Calculations on vacancy-compensated Ca-doped Pca2₁ ZrO2, Ca on 3.12% of cation sites and vacancies on 1.56% of O sites (clamped to the polar phase's (001) plane at -3% biaxial strain, in its own lowest orientation, one quasi-random Zr31CaO63 cell) with LDA (remark: not checked against measurements) yield a ΔE vs. polar Pca21 film of -61.5 meV per formula unit.

With DD-PBE0 on HSE06 geometries, we obtain for Na on Ga's site in β-Ga2O3 (C2/m) (charge -1, spin 1/2, on the Ga site with 6 O at a mean 2.00 Å, about C1 symmetry, nucleus: Ga with 6 O at 1.94 to 2.07 Å, 4.45 Å from the atom with the most spin) a ⁶⁹Ga quadrupolar coupling constant CQ of 12.3 MHz and a Voronoi spin population of the atom of 0.001 electrons.

With r2SCAN+rVV10, we obtain for the reaction SiH3Cl(g) → SiH3* + Cl* (dissociative adsorption; SiH3 goes to the Ge atom and Cl to the Si atom) at the two atoms of one dimer (bare Si and bare Ge) on H-terminated Si(001)-(2×1) except at the reaction site (2.36 nm² cell) (remark: this method missed its lab check on barriers) a forward reaction barrier from the adsorbed state of 0.19 eV, a transition-state energy relative to the separated reactants of -0.23 eV, an activation energy of the reverse reaction of 1.96 eV and an overall energy barrier (largest rise from any state to a later one) of 0.19 eV.

With PBEsol, we obtain for the (111)[1-10] STGB in rutile TiO2 (remark: not checked against measurements; may depend on the cell's size) a separation work of 1.76 J/m^2.

Calculations on a C atom (bonded to H, 2 C and Zr; one of 5 alike) of intact adsorbed ZrCp(NMe2)3 on clean Mo(110) surface (coverage 0.89 per nm²) with RPBE ΔSCF on r2SCAN+rVV10 geometries (remark: its lab check passed, but had no case like this; the hole is probably overscreened in this small cell; a charge-transfer final state, so the main line may lie higher) yield a C 1s core-level binding energy (CLBE, Fermi-level reference, aligned to one measured peak) of 285.11 eV.

Calculations on gaseous NbF5(OH2) (name: aquapentafluoroniobium) with ωB97X-D3(BJ) yield a largest ∠F–Nb–O of 178 deg.

With r2SCAN+rVV10, we obtain for a free-standing (001) film of 4 cation layers cut from polar orthorhombic (Pca21) Hf0.5Zr0.5O2 (polar axis c, Hf and Zr in alternate planes, with 2 H2O taken up on each face per 26 Å² cell, faces named by its polarization as cut) (remark: not checked against measurements; the film left that phase as it relaxed, and what it became depends on the search) an excess stress per surface in the direction of the 5.04 Å cell edge (positive values tensile) of -3.70 N/m, a half the slab's total excess 2D stress perpendicular to the 5.04 Å lattice vector (tensile positive) of -4.48 N/m and a per-face excess shear stress magnitude along the 5.04 Å cell vector of 0.01 N/m.

Calculations on an O atom (bonded to 3 Al at 1.81 to 1.82 Å; 3.7 Å into the amorphous Al2O3 from the electrode's outer plane) in a stack of a-Al2O3 between two TaN(001) contacts (4.8 extra O/nm²) with LAK ΔSCF on r2SCAN geometries (remark: atoms' shifts narrowly missed their lab check; one small model of the interface; the stack has a lower, rebuilt form; the shift's zero is unsure by a few tenths of an eV) yield an O 1s core-level shift with respect to the mean binding energy in a-Al2O3 3–5.5 Å from the metal of 0.46 eV.

Calculations on the reaction Hf(NMe2)4 → C8H23HfN4* + H* (by C-H scission; Hf(NMe2)4 = tetrakis(dimethylamido)hafnium) at a full inhibitor layer of methoxytrimethylsilane (bound by SiMe3(OMe) → SiC4H11O* + ½ H2; 2.7 per nm²) on clean W(110) surface (1.48 nm² cell, gas at 10 Pa) with transition-state theory on rev-vdW-DF2//r2SCAN+rVV10 (remark: not checked against measurements; an unconfirmed saddle; with estimated vibrations) yield an Arrhenius Ea of the reaction from the adsorbed state at 250 °C of 1.21 eV, a log10 of the first-order rate constant for reaction of the adsorbed species, in s⁻¹, at 250 °C of -3.2, a log10 of the reverse rate constant in s⁻¹ at 250 °C of 8.6 and a log10 of the reactive sticking probability at 250 °C of -18.4.

With HSE06, we obtain for a F-on-O substitution neighboring a H interstitial defect in baddeleyite-type hafnium oxide (in its lowest form at each charge) (remark: not checked against measurements) a lowest of the three principal elastic dipole components, charge -2, Fermi level pinned to the VBM (positive = lattice dilation) of -0.8 eV, an intermediate principal double-force moment of the defect (elastic dipole, positive = expansive), charge -2, Fermi level at the top of the valence band of 6.8 eV and a largest eigenvalue of the defect force-dipole tensor at charge -2, with the Fermi level at the valence band edge (positive when the defect expands the lattice) of 14.8 eV.

Calculations on the reaction Si-CH3 + H2 → Si-H + CH4 of one molecule with one Si-CH3 bond in p-OSG (SiCOH) with 2 CH3 per 3 Si (cell composition Si27C18O45H54) (at one 1.84 Å bond picked as typical, with the attacked Si bonded to 3 O and 1 C, and the leaving C to 3 H and 1 Si at angles of 111°, 111° and 111° to the bond, in the product) with r2SCAN+rVV10 (remark: the glass is a bond-switching model) yield a distance of the molecule's attacking hydrogen atom from the attacked silicon atom of 1.47 Å.

Calculations on the gas-phase reaction CoCp(CO) + Si(CH3)(OSiH3)3 → Co(Si(OSiH3)3)(CH3)Cp(CO) (second reactant: a molecular model of a methyl; surface modeled: a low-k organosilicate) with ωB97X-D3(BJ) (remark: a species has a lower, rearranged form; a species is a high-lying singlet, not what would really form) yield a q_Hirshfeld(Co) in the product of 0.02 e.